Calculated properties

Compound  Space group  Case  Functional  Remark  Result
gallium arsenide  F-43m  Ga-site Cu at a perfect 60° dislocation with Ga core, Burgers vector 1/2⟨110⟩, line along ⟨110⟩, glide plane (111), core structure: glide set, with a 5/7 ring and a single period, one defect per 16.0 Å of line  r2SCAN  not checked against measurements  transition level above the bulk valence band (0/-2, at the core) 0.46 eV; transition level above the bulk valence band (+1/0, in the bulk) 0.01 eV; transition level above the bulk valence band (0/-1, in the bulk) 0.12 eV; transition level above the bulk valence band (-1/-2, in the bulk) 0.40 eV
bare TiC(100)  -  ordered monolayer of the thiol C4H10S (R-SH → RS* + ½ H2, R = butyl), 3.57 molecules per nm², 1 per cell  rev-vdW-DF2  not checked against measurements  reaction energy per molecule (from the uncoated surface and the gas, negative if favourable) -1.19 eV; reaction energy per area (from the uncoated surface and the gas, negative if favourable) -4.2 eV/nm²; work function of the uncoated surface 4.68 eV
the aqueous cleavage of the Si-N bond of Si(OH)3-NH2 (a cluster model of silicon nitride) by HF  -  4 further explicit waters, etchant at 1 mol/L, associative path  ωB97M-V/C-PCM//B3LYP-D4  this method missed its lab check; the change with temperature is unreliable; ωB97M-V's Si-N barriers are far below those from measured etch rates  log10 of the Eyring rate per bond in s⁻¹ (80 °C, 1 mol/L of etchant) 9.2
α-cristobalite SiO2(101) with 4.9 single silanols per nm²  -  C atom (in a molecule with no bond to the surface; bonded to 2 H, N and C) of intact adsorbed HNEtMe, coverage 0.61 per nm²  PBEsol ΔSCF on r²SCAN+rVV10 geometries  its lab check passed, but had no case like this; at best metastable, as a reacted form is lower  core-level C 1s binding energy (from the vacuum level of the adsorbate-free surface, calibrated to one measured line) 291.62 eV
ALD surface step HCOOH* + F* → HCOO* + HF* on Ir(211) with 12.8 nm⁻² of preadsorbed F  -  1.09 nm² cell  r²SCAN+rVV10//rev-vdW-DF2  the same calculation in rev-vdW-DF2 missed its lab check on clean surfaces' barriers; the layer rearranges into a higher form than its reference, and a lower one may exist; it binds differently on the clean surface; the clean surface's value is doubtful  energy of the transition state less that on the clean surface, both relative to the gas 1.66 eV
hafnium carbide  Fm-3m  Ru impurity, rich limits set by the pure elements or spontaneous vacancies, ignoring other compounds  RPBE on r²SCAN geometries  the same calculation in r2SCAN missed its lab check; this route is in doubt  equilibrium activation energy of diffusion by Hf vacancies, from its most stable site (Hf-rich) 10.52 eV; equilibrium activation energy of diffusion by Hf vacancies, from its most stable site (C-rich) 9.40 eV
cyclo[C(CH3)N(CH3)SiH2N(CH3)]* + * → cyclo[C(CH3)N(CH3)SiHN(CH3)]* + H* on Ni/Si-terminated NiSi(010), Miller indices referred to axes with b < a < c  -  -  rev-vdW-DF2  this method missed its lab check  activation barrier from the adsorbed reactant 0.25 eV
hafnium silicate  I4_1/amd  nearest-neighbor La_{Hf}–v_{O} pair, charge -2, spin 1/2, about Cs symmetry, nucleus: O with 1 Si at 1.62 Å, 1 Hf at 2.08 Å and 1 La at 2.48 Å, 5.16 Å from the atom with the most spin, mean of 2 alike  r²SCAN on HSE06 geometries  in a test radical the isotropic part was over 25% off the all-electron value  isotropic ¹⁷O hyperfine coupling a -9.81 MHz; axial ¹⁷O hyperfine coupling b (A∥ = a + 2b) -2.19 MHz
ruthenium aluminide  Pm-3m  vacancy-assisted Bi migration, on Al's site, paired with a vacancy of Al  RPBE on r²SCAN geometries  the same calculation in r2SCAN missed its lab check; a structure wasn't relaxed in its final electronic state; an upper bound; the vacancy wasn't relaxed in its final electronic state  activation energy of diffusion at a fixed vacancy concentration 2.58 eV
bare Rh(111)  -  band of the antisymmetric N-H stretch of NH2 bonded to two Rh (2 modes per cell) at the reacting site after the step N2H4 → NH2* + NH2* (N2H4 dissociates at its N-N bond), 1.0 nm² cell  PBEsol  the product may have lower forms  mean length of the stretching bonds 1.027 Å
tetragonal rutile tin dioxide  -  nearest-neighbor N_{O}–Zn_{Sn} pair, charge +2, C1 symmetry, further mode above the host's phonon bands: the 2nd highest of 2, largest on an O with 3 Sn as neighbours  r2SCAN  -  harmonic wavenumber 790 cm-1
ordered In0.5Al0.5P  P-4m2  Se_{P}  r2SCAN  -  Bader charge of the Se atom (defect charge +1) -1.24 e
zinc blende AlN co-doped with 8.33% Sr and 8.33% Ti on the cation sites  -  stress-free, one quasi-random Al40Sr4Ti4N48 cell  r2SCAN  not checked against measurements  lattice constant a 4.479 Å
θ-aluminum oxide  -  nearest-neighbor Hf_{Al}–v_{Al} pair, charge 0, spin 1, on the Al site with 4 O at a mean 1.77 Å and the Al site with 4 O at a mean 1.77 Å, about Cs symmetry, nucleus: Hf with 6 O at 1.83 to 2.28 Å, part of the defect, 3.36 Å from the atom with the most spin  r²SCAN on HSE06 geometries  the ground state is unsure  net spin on the atom (in its Voronoi cell) -0.001 electrons
c-indium(III) oxide  -  nearest-neighbor N_{O}–W_{In} pair, charge +2, C1 symmetry, local vibrational mode: the 6th highest of 6, mostly of atoms other than the defect's N, in a phonon gap  r2SCAN  may lie within the host's longitudinal optical band  share of the mode's kinetic energy (on a nearby O) 0.04; share of the mode's kinetic energy (on an In 2.33 Å from the defect's N) 0.04
Si2H6* → 2 SiH3* reaction on silicon-terminated NiSi2(111) carrying a 7.8 nm⁻² CO precoverage  -  1.15 nm² cell  r²SCAN+rVV10//rev-vdW-DF2  the same calculation in rev-vdW-DF2 missed its lab check on clean surfaces' barriers; the surface itself rearranges; the layer rearranges into a lower form than its reference; the layer has a lower arrangement that the search missed; counts from the reactant's rearranged layer; the top may be too high, as its layer is in a higher form than the reactant's; the layer is metastable  activation barrier from the adsorbed reactant 1.43 eV
rutile germania  P4_2/mnm  Rh_{Ge}  HSE06  -  distance from the Rh atom to its nearest neighbour, O (charge +1) 1.91 Å; displacement of the Rh atom from the lattice site (charge +1) 0.00 Å; distance from the Rh atom to its nearest neighbour, O (charge 0) 1.93 Å; displacement of the Rh atom from the lattice site (charge 0) 0.00 Å; distance from the Rh atom to its nearest neighbour, O (charge -1) 1.98 Å; displacement of the Rh atom from the lattice site (charge -1) 0.00 Å
γ-InSe (R3m) doped with Si on 3.12% of the In sites (5.3×10²⁰ cm⁻³)  -  bulk layered crystal, periodic array of neutral dopants, site beside 3 Se and 1 In (in its layer's upper half, along z), at the undoped r2SCAN+rVV10 lattice, site symmetry 3m, no spin-orbit coupling  r²SCAN on r²SCAN+rVV10 geometries  the same calculation in HSE06 missed its lab check; another form is close in energy, and other methods may prefer it  optical effective mass along c (undoped host with as many electrons in rigid bands) 0.324 m_e; optical effective mass perpendicular to c (undoped host with as many electrons in rigid bands) 0.357 m_e
an extra W atom in organosilicate glass (SiCOH) with one methyl group to three Si  -  charge 0, mean over cells' lowest sites  DD-PBE0 on r²SCAN geometries  not checked against measurements; the glass is a bond-switching model  solution energy (against a free W atom) -1.87 eV
O-vacancy defect in a-Al-Sn-Zn-O of metal composition Al:Sn:Zn = 1:2:4 (atomic)  -  -  DD-PBE0  a learned potential made the glass; not checked against measurements; in r2SCAN it would probably ionise first at most sites; a larger cell would probably lower r2SCAN's barrier at some sites  standard deviation over sites of the lowest single-hop barrier (charge 0, the vacancy moves) 0.52 eV
rhombohedral BTO  -  K_{Ba}, with the pure elements as reservoirs  r²SCAN with HSE06 band edges  not checked against measurements  formation energy with Fermi level in mid gap 3.49 eV; most stable charge with Fermi level in mid gap -1 e
monoclinic ZrO2  P21/c  La on Zr's site next to a vacancy of O, charge -1, on the O site with 3 Zr at 2.05 to 2.16 Å, atom: Zr with 6 O at 2.10 to 2.36 Å, 2.0 Å from the defect  HSE06 ΔSCF on r²SCAN geometries  such values missed their lab check, which had only other elements  core-level Zr 3d binding-energy shift (relative to the perfect crystal) -1.38 eV
niobium diboride  P6/mmm  vacancy-assisted Ca migration, on Nb's site, paired with a vacancy of Nb  PBEsol on r²SCAN geometries  not checked against measurements; activation energies built on it missed their lab check  migration barrier (within the (001) plane) 6.47 eV; upper bound on the migration barrier (in all three dimensions) 9.36 eV; top of the highest hop in which the guest moves (above the lowest guest-vacancy pair) 4.73 eV
Sr-doped t-HfO2 (P42/nmc) with 3.12% cation substitution, 1.56% charge-compensating and 3.12% uncompensated O vacancies per O site  -  stress-free, one quasi-random Hf31SrO61 cell  LDA  not checked against measurements; the tetragonal cell is distorted, and is tetragonal only on average  mean optical permittivity 5.60
aluminum nitride  -  Na_{Al}, charge +1, spin 3/2, about C3v symmetry, nucleus: N with 3 Al at 1.86 Å and 1 Na at 2.22 Å, 3.49 Å from the atom with the most spin  PBEsol on HSE06 geometries  -  isotropic ¹⁴N hyperfine coupling a 3.03 MHz; axial ¹⁴N hyperfine coupling b (A∥ = a + 2b) 5.34 MHz; quadrupole coupling eQVzz/h of ¹⁴N 2.17 MHz; net spin on the atom (in its Voronoi cell) 0.352 electrons
bare GaN(10-10)  -  ordered monolayer of the sulfonic acid C18H38O3S (R-SO3H → RSO3* + H*, R = octadecyl, H* on a surface anion), 2.43 molecules per nm², 2 per cell  rev-vdW-DF2  this kind of calculation missed its lab check; such tilts were far too large  mean tilt of the tails from the surface normal 64 degrees
amorphous In-Ga-O with In:Ga = 1:5  -  O atom (neighbours Ga at 1.86 Å (which has 5 O), In at 2.06 Å (6 O), In at 2.06 Å (3 O); 3.83 Å from the defect) at an O vacancy (charge +1; the missing O was bonded to 1 In and 2 Ga; nearest metals In at 2.1 Å, Ga at 2.2 Å, Ga at 2.4 Å, Ga at 2.8 Å and Ga at 2.8 Å)  LAK on r²SCAN geometries  not checked against measurements; a learned potential made the glass; this form is never the stable one in HSE06  isotropic ¹⁷O hyperfine coupling -73.1 MHz; principal ¹⁷O hyperfine value (smallest in size) -61.7 MHz; principal ¹⁷O hyperfine value (middle in size) -61.9 MHz; principal ¹⁷O hyperfine value (largest in size) -95.6 MHz
3-layer stack of α-In2Se3-type Ga2Se3 (fourfold side down) in AbBcA BaAcB AbBcA stacking  -  sites lettered from the bottom, anions in capitals  LDA  not checked against measurements; rough, as the gap is nearly or fully closed  spacing between the facing atomic planes of layers 1 and 2 (from the bottom) 3.046 Å; spacing between the facing atomic planes of layers 2 and 3 (from the bottom) 3.047 Å
decomposition of surface-bound RhCl(CO)2 to surface-bound Rh(CO)2 and Cl on Si-terminated MnP-type RhSi(011) (b < a < c) bearing an I precoverage of 7.6 per nm²  -  1.58 nm² cell  r²SCAN+rVV10//rev-vdW-DF2  the same calculation in rev-vdW-DF2 missed its lab check on clean surfaces' barriers; any barrier to entering the layer is left out; the saddle is mainly another motion than the bond's breaking  energy of the transition state relative to the gas-phase reactant -0.18 eV
Be-doped BP (F-43m, 6.7×10²⁰ cm⁻³, 1.56% of B sites substituted)  -  periodic array of neutral dopants, at the undoped r2SCAN lattice, no spin-orbit coupling  r2SCAN  the same calculation in HSE06 missed its lab check  calculated change in the band gap on doping (between the host-like band edges) -0.062 eV
germanium  Fd-3m  B on an interstitial site at the Shockley partial with a 30° angle between Burgers vector and dislocation line, Burgers vector 1/6⟨112⟩, line along ⟨110⟩, glide plane (111), core structure: glide set, with its core atoms paired along the line, one defect per 16.1 Å of line  r2SCAN  this method missed its lab check in Si  binding energy to the dislocation (positive if they attract, Fermi level at mid-gap, charge -1 at the core and +1 in the bulk) 1.58 eV; binding energy to the dislocation (positive if they attract, charge +1) 1.19 eV; binding energy to the dislocation (positive if they attract, charge 0) 1.58 eV; binding energy to the dislocation (positive if they attract, charge -1) 1.88 eV
amorphous In-Zn oxide (In:Zn = 2:1)  -  In atom (with a share of the trapped electrons; neighbours O at 2.08, 2.09 and 2.28 Å; nearest metal Zn at 2.60 Å; 2.93 Å from the defect) at interstitial H (charge -1; as a hydroxyl; nearest metals Zn at 2.4 Å, In at 2.8 Å, In at 2.9 Å, In at 3.0 Å and In at 3.1 Å)  LAK ΔSCF on r²SCAN geometries  not checked against measurements; a learned potential made the glass; metals trap two of the electrons, and in HSE06 such forms are almost never as stable as charge +1; without the cell's charged background, about 0.2 eV higher per unit of positive charge  core-level In 3d binding-energy shift (relative to its element's mean in the defect-free film) -0.17 eV